Calculated properties

We ran HSE06@PBE on a nanosheet of HfO2 [P-3m1] (layer count 2) and found that its computed bandgap is 6.55 eV. Experiment gives bulk HfO2 (phase not stated) a band gap of 5.65 eV (300 K).